According to r2SCAN+U, trirutile LiFe2F6 (space group #102) has a heat capacity per unit mass at constant volume and 298 K of 0.810 J/g·K. At the DFT (r2SCAN) level, Np(PO4)F (space group #14) shows a heat capacity per unit mass at constant volume and 298 K of 0.352 J/g·K. At the DFT (r2SCAN) level, KBeP3O9 (space group #19) shows a heat capacity per unit mass at constant volume and 298 K of 0.750 J/g·K. At the DFT (r2SCAN) level, Zn2SiSe4 (space group #121) shows a heat capacity per unit mass at constant volume and 298 K of 0.339 J/g·K. At the DFT (r2SCAN) level, brannerite-type ZnV2O6 shows a heat capacity per unit mass at constant volume and 298 K of 0.621 J/g·K. According to r2SCAN+rVV10, AgMg2GaTe4 (space group #121) has a heat capacity per unit mass at constant volume and 298 K of 0.258 J/g·K. At the r2SCAN+rVV10 level, MgHgSe2 (space group #8) shows a heat capacity per unit mass at constant volume and 298 K of 0.248 J/g·K. According to DFT (r2SCAN), Sr3Ga2P4 (space group #15) has a heat capacity per unit mass at constant volume and 298 K of 0.395 J/g·K. At the DFT (r2SCAN) level, Ca4LuO(BO3)3 (space group #8) shows a heat capacity per unit mass at constant volume and 298 K of 0.583 J/g·K. At the r2SCAN+U level, MnInMoF6 (space group P-31c) shows a heat capacity per unit mass at constant volume and 298 K of 0.520 J/g·K. At the DFT (r2SCAN) level, Ba2UO2(PO4)2 (space group P-1) shows a heat capacity per unit mass at constant volume and 298 K of 0.361 J/g·K. At the r2SCAN+U level, Ba2Ni2ClF7 (space group #11) shows a heat capacity per unit mass at constant volume and 298 K of 0.475 J/g·K. According to DFT (r2SCAN), anatase TiO2 (space group I41/amd) has a heat capacity per unit mass at constant volume and 298 K of 0.692 J/g·K. At the DFT (r2SCAN) level, Mg8B5N10I (space group #74) shows a heat capacity per unit mass at constant volume and 298 K of 0.770 J/g·K. At the DFT (r2SCAN) level, ZnTeO4 (space group #13) shows a heat capacity per unit mass at constant volume and 298 K of 0.431 J/g·K. At the r2SCAN+rVV10 level, Hg3Te2Cl2 (space group #199) shows a heat capacity per unit mass at constant volume and 298 K of 0.184 J/g·K.